Formula  Functional  Remark  Result
a-In–Ge–Te–Se (7 at.% In, 45 at.% Ge, 18 at.% Te and 30 at.% Se)  r²SCAN with HSE06's shift  a learned potential made the glass  refractive index at 1550 nm 4.271
a-Si0.5Al0.32Zr0.18Ox  r²SCAN+rVV10  a learned potential made the glass  mass density 3.098 g cm⁻³; Young modulus 97.1 GPa; mean cation coordination number 4.48; average nearest-neighbor bond length 1.796 angstrom; energy of formation ΔEf -3.13 eV atom⁻¹
a-In–Si–Sb–Se (17 at.% In, 6 at.% Si, 20 at.% Sb and 57 at.% Se)  r²SCAN+rVV10  a learned potential made the glass  mass density 5.096 g cm⁻³; Young modulus 24.6 GPa; average CN 3.06; average nearest-neighbor bond length 2.631 angstrom; energy of formation ΔEf -0.369 eV atom⁻¹
Ni–Co–Si metallic glass (72 at.% Ni, 5 at.% Co and 23 at.% Si)  r2SCAN meta-GGA  a learned potential made the glass  mass density 7.931 g cm⁻³; average CN 12.1; average nearest-neighbor bond length 2.471 angstrom; energy of formation ΔEf -0.258 eV atom⁻¹
a-Hf-Si-O-N (cation ratio Hf:Si = 50:50, N/(N+O) = 0.5)  r²SCAN+rVV10  a learned potential made the glass  mass density 6.676 g cm⁻³; Young modulus 154 GPa; mean cation coordination number 4.96; average nearest-neighbor bond length 1.963 angstrom; energy of formation ΔEf -2.31 eV atom⁻¹
a-Ge–As–Te (34 at.% Ge, 8 at.% As and 58 at.% Te)  r²SCAN with HSE06's shift  a learned potential made the glass  refractive index at 1550 nm 4.414
a-Hf0.63Ba0.37Ox  r²SCAN with HSE06's shift  a learned potential made the glass  calculated Tauc-plot optical bandgap 5.31 eV; refractive index at 633 nm 1.961
amorphous Al48Si47P5 oxide  r²SCAN+rVV10  a learned potential made the glass  mass density 2.435 g cm⁻³; Young modulus 79.9 GPa; mean cation coordination number 4.13; average nearest-neighbor bond length 1.696 angstrom; energy of formation ΔEf -3.00 eV atom⁻¹